First-principles data

1. Sc3AlGa2N6 (C2/m): GGA-PBEsol directional harmonic mean hole mass ⟨1/mh*⟩⁻¹ 0.582 mₑ
2. ZnMgGeSiN4 (P1): GGA-PBE directional harmonic mean hole mass ⟨1/mh*⟩⁻¹ 1.317 mₑ, ΔH_mix relative to Mg2GeSiN4 (Pc) and Zn2GeSiN4 (Pc) -3.688 meV atom⁻¹